zircon-type ScVO4 in I41/amd | derived from perturbation theory for the dielectric response (r²SCAN) | maximum principal refractive index n_max: 2.28 | largest principal Born effective charge of Sc: 4.67 e
monoclinic NaTaOCl₄ in C2 | derived from perturbation theory for the dielectric response (r²SCAN) | maximum principal refractive index n_max: 1.95 | largest principal Born effective charge of Ta: 9.55 e
K2PdTe2 in Immm | derived from perturbation theory for the dielectric response (r²SCAN) | maximum principal refractive index n_max: 3.31 | average Pd BEC: 0.35 e
orthorhombic ScTeCl in Cccm | derived from perturbation theory for the dielectric response (r²SCAN) | maximum principal refractive index n_max: 2.95 | largest principal Born effective charge of Sc: 5.20 e
monoclinic TlPb₂BiTe₄ in C2/m | derived from perturbation theory for the dielectric response (r²SCAN) | maximum principal refractive index n_max: 4.97 | average Bi BEC: 7.59 e
PbSnS2 in Pmc21 | derived from perturbation theory for the dielectric response (r²SCAN) | maximum principal refractive index n_max: 3.60 | average Sn BEC: 3.15 e
cubic Pb₂PoSe in Fd3̄m | derived from perturbation theory for the dielectric response (r²SCAN) | maximum principal refractive index n_max: 4.97 | average Pb BEC: 5.62 e
monoclinic KPb₃SbTe₅ in C2/m | derived from perturbation theory for the dielectric response (r²SCAN) | maximum principal refractive index n_max: 4.45 | average Sb BEC: 7.05 e
KSbSe2 in C2/c | derived from perturbation theory for the dielectric response (r²SCAN) | maximum principal refractive index n_max: 3.01 | average Sb BEC: 2.86 e
orthorhombic CsHfOF₃ in Pmmm | derived from perturbation theory for the dielectric response (r²SCAN) | maximum principal refractive index n_max: 1.74 | largest principal Born effective charge of Hf: 7.23 e
monoclinic TaOI₂ in C2/m | derived from perturbation theory for the dielectric response (r²SCAN) | maximum principal refractive index n_max: 2.84 | largest principal Born effective charge of Ta: 8.99 e
orthorhombic MgTlSb in Pnma | derived from perturbation theory for the dielectric response (r²SCAN) | maximum principal refractive index n_max: 4.61 | average Tl BEC: 2.26 e
rhombohedral BiGeSbSe₄ in R3m | derived from perturbation theory for the dielectric response (r²SCAN) | maximum principal refractive index n_max: 5.05 | average Ge BEC: 5.28 e
rhombohedral CsPd₂Se₃ in R3̄m | derived from perturbation theory for the dielectric response (r²SCAN) | maximum principal refractive index n_max: 3.56 | average Pd BEC: 0.87 e
rhombohedral Y₂PtSe₂ in R3̄m | derived from perturbation theory for the dielectric response (r²SCAN) | maximum principal refractive index n_max: 3.29 | average Pt BEC: -1.87 e
ZrCl4 in P2/c | derived from perturbation theory for the dielectric response (r²SCAN) | maximum principal refractive index n_max: 1.87 | largest principal Born effective charge of Zr: 4.91 e
rhombohedral NaInTe₂ in R3̄m | derived from perturbation theory for the dielectric response (r²SCAN) | maximum principal refractive index n_max: 3.14 | average In BEC: 3.59 e
Ba2ZrO3F2 in I-4m2 | derived from perturbation theory for the dielectric response (r²SCAN) | maximum principal refractive index n_max: 1.93 | largest principal Born effective charge of Zr: 6.29 e
rhombohedral Bi₂GeTe₄ in R3̄m | derived from perturbation theory for the dielectric response (r²SCAN) | maximum principal refractive index n_max: 5.76 | average Bi BEC: 6.47 e
monoclinic TlVO₃ in Cm | derived from perturbation theory for the dielectric response (r²SCAN) | maximum principal refractive index n_max: 2.63 | largest principal Born effective charge of V: 7.59 e
orthorhombic HfS₂ in Pnma | derived from perturbation theory for the dielectric response (r²SCAN) | maximum principal refractive index n_max: 3.05 | largest principal Born effective charge of Hf: 6.76 e
rhombohedral NaBiSn₂Te₄ in R3̄m | derived from perturbation theory for the dielectric response (r²SCAN) | maximum principal refractive index n_max: 5.16 | average Bi BEC: 6.86 e
monoclinic Ba₂ZrTiS₆ in P2₁/c | derived from perturbation theory for the dielectric response (r²SCAN) | maximum principal refractive index n_max: 3.38 | largest principal Born effective charge of Zr: 8.71 e
orthorhombic CsCuZrSe₃ in Cmcm | derived from perturbation theory for the dielectric response (r²SCAN) | maximum principal refractive index n_max: 3.25 | largest principal Born effective charge of Zr: 8.27 e
orthorhombic TlPbPS₄ in Pnma | derived from perturbation theory for the dielectric response (r²SCAN) | maximum principal refractive index n_max: 2.61 | average Pb BEC: 3.68 e
NbOI2 in C2 | derived from perturbation theory for the dielectric response (r²SCAN) | maximum principal refractive index n_max: 2.95 | largest principal Born effective charge of Nb: 8.38 e